Computed values

| Crystal | Space group | Functional | net spin moment [μ_B/atom] |
|---|---|---|---|
| tetragonal AmCa₄N₅ | I4/m, #87 | r²SCAN | 0.2 |
| monoclinic V₂HfSr₃O₉ | C2, #5 | r2SCAN+U | 0.0 |
| UP2S6 | P42/m | r2SCAN+rVV10 | 0.2 |
| trigonal VUCsCl₆ | P312, #149 | r2SCAN+U+rVV10 | 0.0 |
| rhombohedral RhFeCo₂Se₆ | R3, #146 | r²SCAN | 0.1 |
| rhombohedral Ni₆Nb₆Ta | R3̄m, #166 | r²SCAN | 0.1 |
| Mn23FeO32 | P-1 | r2SCAN+U | 0.3 |
| rhombohedral Ce₃LaRb₄S₈ | R3̄m, #166 | r2SCAN+rVV10 | 0.2 |
| monoclinic Cr₃Ba₅O₁₃ | P2₁, #4 | r2SCAN+U | 0.1 |
| tetragonal Zn₅Au₄Ti | P4/mmm, #123 | r²SCAN | 0.1 |
| orthorhombic MnZrHf₂ | Cmcm, #63 | r²SCAN | 0.0 |
| tetragonal Ga₂Co₂LaB | P4/mmm, #123 | r²SCAN | 0.3 |
| monoclinic TaTl₂Br₄Cl₂ | C2/m, #12 | r2SCAN+rVV10 | 0.0 |
| cubic IrCoZrSc | F4̄3m, #216 | r²SCAN | 0.3 |
| monoclinic CuFrCl₄ | C2/c, #15 | r2SCAN+rVV10 | 0.0 |
| C12H15CuN3O5 | P-1 | r2SCAN+rVV10 | 0.0 |
| orthorhombic Pu₂PbKCl₈ | Pmmm, #47 | r2SCAN+rVV10 | 0.9 |
| Ag2TcF6 | P42/mnm | r²SCAN | 0.3 |
| rhombohedral Fe₆LiGe₄ | R3̄m, #166 | r²SCAN | 0.0 |
| orthorhombic Rh₆Mn₅As | Immm, #71 | r²SCAN | 1.9 |
| LiNpNSe | R-3m | r²SCAN | 0.0 |
| orthorhombic RuGaSr₄O₈ | Cmmm, #65 | r²SCAN | 0.0 |
| orthorhombic Au₃V₁₂Ge | Pmmm, #47 | r²SCAN | 0.0 |
| hexagonal VAlGd₃S₇ | P6₃, #173 | r²SCAN | 0.0 |